According to r2SCAN+rVV10, HoOCl (R-3m, No. 166) (orbitals: Cl Ho O) has a monolayer CBM Cl(s) fraction of 0.00 %, a relative Cl-p weight at the conduction band edge of the isolated layer of 4 %, a monolayer CBM Ho(s) fraction of 0.00 %, a Ho d-orbital contribution to the CBM of an isolated layer of 83 %, a monolayer CBM O(s) fraction of 0.00 % and a relative O-p weight at the conduction band edge of the isolated layer of 11 %.
According to r2SCAN+U, DyV2O4 (Fddd, No. 70) (remark: 4f levels left out) has a computed direct gap E_g^dir of 0.87 eV.
According to HSE06, Sc2Ge2SeF13 (P-1, No. 2) has a computed electronic band gap of 3.0 eV.
At the rev-vdW-DF2 level, Pd3As2S6 (P-3m1, No. 164) shows an E_f of -0.3 eV per atom.
At the r2SCAN+U+rVV10 level, Pb7Ti3O20 (Cmmm) shows an atomic volume of 13 Å³/atom.
According to r2SCAN, Sr2ZnGeS5 (P4/nmm, No. 129) has a computed electronic band gap of 0.0 eV.
According to r2SCAN+rVV10, Sc4Se5 (I4/mmm, No. 139) has an atomic volume of 22 Å³/atom.
At the r2SCAN level, ThMnSiN (P4/nmm, No. 129) shows a maximum on-site magnetic moment of 3.24 Bohr magnetons, a μ_0M_s of 0.00 T, an absolute DOS spin polarization at E_F of 0.00 % and an energy of the lowest non-ferromagnetic order relative to the ferromagnetic state of -52 meV per magnetic atom.
At the r2SCAN level, Zr3Si2 (P4/mbm, No. 127) shows a computed electronic band gap of 0.0 eV.
According to r2SCAN, SrCoSb2S5 (Cmcm, No. 63) has a magnetization M of 0.0 μB/atom.
According to r2SCAN, Rb4WS5 (P21/m, No. 11) has an atomic volume of 36 Å³/atom.
At the r2SCAN level, the (20-1) surface of Zr4IrSi4 (C2/m) shows a vacuum work function of 3.3 eV.
According to r2SCAN+U, CuVF4 (P1) has a computed electronic band gap of 0.0 eV.
At the r2SCAN level, the (100) Y12Fe2Ru3Pb surface (Immm, No. 71) shows a surface formation energy of 1.1 J m⁻².
At the r2SCAN level, NdCoSb2 (P4/nmm, No. 129) shows an atomic volume of 24 Å³/atom.
At the r2SCAN level, MoRu3 (P63/mmc, No. 194) shows a shear modulus of 172 GPa and a modulus of elasticity of 439 GPa.